Simulation summary

Heusler Pd2MnAl in Fm-3m, #225 by r2SCAN → density 8.41 g/cm³, energy above competing phases 17 meV/atom, cohesive energy 4.47 eV/atom, states at Fermi level 0.41 per eV per atom
K3V3O8 in P-3m1, #164 by r2SCAN → density 3.27 g/cm³, energy above competing phases -15 meV/atom, cohesive energy 5.36 eV/atom
Mo2B3 in Cmcm, #63 by r2SCAN → density 7.97 g/cm³, energy above competing phases 89 meV/atom, cohesive energy 6.36 eV/atom, states at Fermi level 0.39 per eV per atom
HfZr3O8 in P-1, #2 by r2SCAN → density 6.84 g/cm³, energy above competing phases 0 meV/atom, cohesive energy 7.60 eV/atom
Cd3BeSe4 in I-42m by r2SCAN → density 5.42 g/cm³, energy above competing phases 24 meV/atom, cohesive energy 2.92 eV/atom
Ho4BS3 in Cmmm, #65 by r2SCAN → density 7.81 g/cm³, energy above competing phases 10 meV/atom, states at Fermi level 0.24 per eV per atom
CdSnBiSb in R3m, #160 by r2SCAN+rVV10 → density 6.45 g/cm³, energy above competing phases 129 meV/atom, cohesive energy 2.45 eV/atom, states at Fermi level 0.28 per eV per atom
Ta2Ga5 in P4/mbm by r2SCAN → density 9.96 g/cm³, energy above competing phases 11 meV/atom, cohesive energy 4.53 eV/atom, states at Fermi level 0.33 per eV per atom